Calculated properties

Crystal & Case & Method & Remark & Difference in gas-referenced transition-state energy between the covered and clean surfaces (covered − clean) [eV] \\
\hline
the reaction N2H4* → NH2NH* + H* on Ru(10-15) precovered with 0.6 cymene per nm² & 1.69 nm² cell, cymene: p-cymene & optB88-vdW//rev-vdW-DF2 & the same calculation in rev-vdW-DF2 missed its lab check on clean surfaces' barriers; the search may have missed a lower arrangement of the layer; the clean surface's cell may differ in width & 0.06 \\